Calculated properties

| formula | system | method | remark | result |
|---|---|---|---|---|
| ferroelectric orthorhombic O2Zr | K in an interstitial position (K(i)) | DFT (r2SCAN) | this charge state isn't settled | QTAIM charge of the K atom with the defect in the -3 charge state 0.68 e |
| CuAu-I Ga0.5Al0.5As | K in an interstitial position (K(i)), atomically ordered alloy | DFT (r2SCAN) | - | QTAIM charge of the K atom with the defect in the +1 charge state 0.59 e |